formula; symmetry; case; experiment; method; remark; CBM depth below vacuum [eV]
Pd3NiSe8; C2/m; sheet, 1 layer; -; DFT (PBEsol); -; 4.8
(11-20)-oriented TiSiC2 surface; R3m, No. 160; 6.3 Å film; -; sX-LDA; doubtful: the cells may differ in a second way, such as a distortion that only some of them made, so their differences needn't come from the stated change; 3.8
KAuS3; C2/c; (001) surface, 6.9 Å film; -; r²SCAN+D3(BJ)-ATM; -; 2.8
(010)-oriented NbAlSc2O7 surface; Cm, No. 8; 8.9 Å film; -; hybrid DFT (HSE06); -; 2.0
(110)-oriented Au2CsP surface; Cmcm, No. 63; 8.7 Å film; -; DFT (PBEsol); -; 2.9
PtY2As2; -; (11-20)-oriented film, about 8 Å thick (on the ordered crystal's own axes), with Pd for the outermost Pt; -; hybrid DFT (HSE06); -; 3.4
(010)-oriented InSbTe4 surface; C2/m, No. 12; 6.5 Å film; -; DFT (r2SCAN); -; 4.8
(001)-oriented SnNa4Se4 surface; P-421c, No. 114; 7.3 Å film; -; hybrid DFT (HSE06); -; 3.7
(100)-oriented TlNa2PO4 surface; I-42m, No. 121; 5.6 Å film; -; HISS+SOC; -; 2.1
MoSTe; Pmmn, No. 59; free-standing 2D crystal, 1 layer; -; rev-vdW-DF2; -; 4.1
(101)-oriented rutile tin dioxide surface; P42/mnm, No. 136; 5.3 Å film; SnO2 (P42/mnm): electron affinity = 4.9 eV; r²SCAN+SOC; -; 6.1
Co2TeO3Cl2; P21/m, No. 11; free-standing 2D crystal, 2 layers; -; rVV10; -; 6.3